When La3Bi2Se (P-3m1) is calculated with r2SCAN+rVV10, the La-5d N(E_F) per eV per La atom is 0.50, the La-4f N(E_F) per eV per La atom is 0.097, the Bi-6s N(E_F) per eV per Bi atom is 0.003, the Bi-6p N(E_F) per eV per Bi atom is 0.096 and the Se-4p N(E_F) per eV per Se atom is 0.041. We ran r2SCAN on ThAm2O6 (P-3m1) and found that its Th-6d N(E_F) per eV per Th atom is 0.023, its Th-5f N(E_F) per eV per Th atom is 0.031, its Am-6d N(E_F) per eV per Am atom is 0.039, its Am-5f N(E_F) per eV per Am atom is 1.70 and its O-2p N(E_F) per eV per O atom is 0.24. We ran r2SCAN on BaMg3Ag2 (C2/m) and found that its Ba-5d N(E_F) per eV per Ba atom is 0.97 and its Ag-4d N(E_F) per eV per Ag atom is 0.030. When Sc3I7Br (P3m1) is calculated with r2SCAN+rVV10, the Sc-3d N(E_F) per eV per Sc atom is 1.24, the I-5p N(E_F) per eV per I atom is 0.033 and the Br-4p N(E_F) per eV per Br atom is 0.054. We ran r2SCAN on Zr2CuAl3 (Cm) and found that its Zr-4d N(E_F) per eV per Zr atom is 0.76, its Cu-3d N(E_F) per eV per Cu atom is 0.099 and its Al-3p N(E_F) per eV per Al atom is 0.13. We ran r2SCAN on Ti2NbC (C2/m) and found that its Ti-3d N(E_F) per eV per Ti atom is 0.97, its Nb-4d N(E_F) per eV per Nb atom is 0.84 and its C-2p N(E_F) per eV per C atom is 0.074. When Rb6Br5 (C2/m) is calculated with r2SCAN+rVV10, the Br-4p N(E_F) per eV per Br atom is 0.005. When Ba2AgGa3 (Fmmm) is calculated with r2SCAN, the Ba-5d N(E_F) per eV per Ba atom is 0.51, the Ag-4d N(E_F) per eV per Ag atom is 0.047, the Ga-4s N(E_F) per eV per Ga atom is 0.027 and the Ga-4p N(E_F) per eV per Ga atom is 0.64. When YSc3Pd4 (P4/mmm) is calculated with r2SCAN, the Y-4d N(E_F) per eV per Y atom is 0.61, the Sc-3d N(E_F) per eV per Sc atom is 0.71 and the Pd-4d N(E_F) per eV per Pd atom is 0.18. We ran r2SCAN+rVV10 on CaGa2Sb2 (R-3m) and found that its Ca-3d N(E_F) per eV per Ca atom is 0.019, its Ga-4s N(E_F) per eV per Ga atom is 0.027, its Ga-4p N(E_F) per eV per Ga atom is 0.006, its Sb-5s N(E_F) per eV per Sb atom is 0.003 and its Sb-5p N(E_F) per eV per Sb atom is 0.031. We ran r2SCAN on Ti20Se19 (P1) and found that its Ti-3d N(E_F) per eV per Ti atom is 0.52 and its Se-4p N(E_F) per eV per Se atom is 0.043. When Hf2AuAl (Amm2) is calculated with r2SCAN, the Hf-5d N(E_F) per eV per Hf atom is 1.19, the Au-5d N(E_F) per eV per Au atom is 0.15 and the Al-3p N(E_F) per eV per Al atom is 0.27. We ran r2SCAN on Rh2Ga3 (P-3m1) and found that its Rh-4d N(E_F) per eV per Rh atom is 0.73, its Ga-4s N(E_F) per eV per Ga atom is 0.055 and its Ga-4p N(E_F) per eV per Ga atom is 0.36. We ran r2SCAN on CoRh4Pt (P4/mmm) and found that its Co-3d N(E_F) per eV per Co atom is 0.91, its Rh-4d N(E_F) per eV per Rh atom is 1.52 and its Pt-5d N(E_F) per eV per Pt atom is 1.13. When Ag2GaSe3 (Cc) is calculated with r2SCAN+rVV10, the Ag-4d N(E_F) per eV per Ag atom is 0.40, the Ga-4s N(E_F) per eV per Ga atom is 0.008, the Ga-4p N(E_F) per eV per Ga atom is 0.040 and the Se-4p N(E_F) per eV per Se atom is 0.83. When Pd4SnSe8 (F-43m) is calculated with r2SCAN, the Pd-4d N(E_F) per eV per Pd atom is 0.73, the Sn-5s N(E_F) per eV per Sn atom is 0.22, the Sn-5p N(E_F) per eV per Sn atom is 0.35 and the Se-4p N(E_F) per eV per Se atom is 0.71. We ran r2SCAN on Pd2Pt8Zn (C2/m) and found that its Pd-4d N(E_F) per eV per Pd atom is 1.20, its Pt-5d N(E_F) per eV per Pt atom is 1.20 and its Zn-3d N(E_F) per eV per Zn atom is 0.011. We ran r2SCAN on Ta3C2 (R-3c) and found that its Ta-5d N(E_F) per eV per Ta atom is 0.66 and its C-2p N(E_F) per eV per C atom is 0.17. When Ba3CaPt (P41) is calculated with r2SCAN, the Ba-5d N(E_F) per eV per Ba atom is 0.80, the Ca-3d N(E_F) per eV per Ca atom is 0.43 and the Pt-5d N(E_F) per eV per Pt atom is 0.053. We ran r2SCAN on Sc2BiN (P4/nmm) and found that its Sc-3d N(E_F) per eV per Sc atom is 0.12, its Bi-6s N(E_F) per eV per Bi atom is 0.003, its Bi-6p N(E_F) per eV per Bi atom is 0.11 and its N-2p N(E_F) per eV per N atom is 0.023. When Mo2Rh3Pt3 (P-6m2) is calculated with r2SCAN, the Mo-4d N(E_F) per eV per Mo atom is 1.46, the Rh-4d N(E_F) per eV per Rh atom is 1.25 and the Pt-5d N(E_F) per eV per Pt atom is 0.68. When Y2HfRh3 (P-3m1) is calculated with r2SCAN, the Y-4d N(E_F) per eV per Y atom is 0.33, the Hf-5d N(E_F) per eV per Hf atom is 0.55 and the Rh-4d N(E_F) per eV per Rh atom is 0.56. We ran r2SCAN on Sr4MgIn (P4/mmm) and found that its Sr-4d N(E_F) per eV per Sr atom is 0.54, its In-5s N(E_F) per eV per In atom is 0.040 and its In-5p N(E_F) per eV per In atom is 0.54. We ran r2SCAN on ordered Zr1.5Ti0.5Zn (Cmmm) and found that its Zr-4d N(E_F) per eV per Zr atom is 1.04, its Ti-3d N(E_F) per eV per Ti atom is 0.51 and its Zn-3d N(E_F) per eV per Zn atom is 0.018. When CuSn2Sb3 (Cc) is calculated with r2SCAN+rVV10, the Cu-3d N(E_F) per eV per Cu atom is 0.026, the Sn-5s N(E_F) per eV per Sn atom is 0.019, the Sn-5p N(E_F) per eV per Sn atom is 0.020, the Sb-5s N(E_F) per eV per Sb atom is 0.008 and the Sb-5p N(E_F) per eV per Sb atom is 0.058. When Y2ZrAu6 (C2/m) is calculated with r2SCAN, the Y-4d N(E_F) per eV per Y atom is 0.54, the Zr-4d N(E_F) per eV per Zr atom is 0.87 and the Au-5d N(E_F) per eV per Au atom is 0.050. When Y3Rh2Ga3 (Cmcm) is calculated with r2SCAN, the Y-4d N(E_F) per eV per Y atom is 0.60, the Rh-4d N(E_F) per eV per Rh atom is 0.34, the Ga-4s N(E_F) per eV per Ga atom is 0.029 and the Ga-4p N(E_F) per eV per Ga atom is 0.53. We ran r2SCAN on Mg5Pd6In (Immm) and found that its Pd-4d N(E_F) per eV per Pd atom is 0.22, its In-5s N(E_F) per eV per In atom is 0.080 and its In-5p N(E_F) per eV per In atom is 0.70. When Y3PtAl5 (P-62m) is calculated with r2SCAN, the Y-4d N(E_F) per eV per Y atom is 0.44, the Pt-5d N(E_F) per eV per Pt atom is 0.097 and the Al-3p N(E_F) per eV per Al atom is 0.15. We ran r2SCAN on NiIrS4 (P21/c) and found that its Ni-3d N(E_F) per eV per Ni atom is 0.38, its Ir-5d N(E_F) per eV per Ir atom is 0.11 and its S-3p N(E_F) per eV per S atom is 0.10. We ran r2SCAN+rVV10 on Na3CePa2Te6 (C2/m) and found that its Ce-5d N(E_F) per eV per Ce atom is 0.52, its Ce-4f N(E_F) per eV per Ce atom is 0.87, its Pa-6d N(E_F) per eV per Pa atom is 0.51, its Pa-5f N(E_F) per eV per Pa atom is 2.10, its Te-5s N(E_F) per eV per Te atom is 0.004 and its Te-5p N(E_F) per eV per Te atom is 0.065. When Nb5Ru6Au (Immm) is calculated with r2SCAN, the Nb-4d N(E_F) per eV per Nb atom is 0.99, the Ru-4d N(E_F) per eV per Ru atom is 0.70 and the Au-5d N(E_F) per eV per Au atom is 0.13.